{"compound": "potassium lanthanum sulfide (KLaS2)", "space_group": "P63/mmc", "method": "BEEF-vdW", "formation energy from the elements [eV atom⁻¹]": -2.02}
{"compound": "Al2AsP", "space_group": "Pmc21", "system": "at 4 GPa", "method": "PET-MAD-S 1.6 (machine-learned potential)", "Tr(κL)/3 at 300 K [W/(m·K)]": 56.89, "lattice thermal conductivity (κxx + κyy + κzz)/3 at 300 K with one isotope per element [W/(m·K)]": 56.89}